Within DFT (r2SCAN), SrCaYTaO₆ (space group P-1) is found to have a bulk modulus of 152 GPa. The (100) surface of K2BeTiO4 (space group Pca21) was studied in r2SCAN+rVV10 (remark: perhaps lowered by a distortion), where its surface energy equals 0.7 J/m².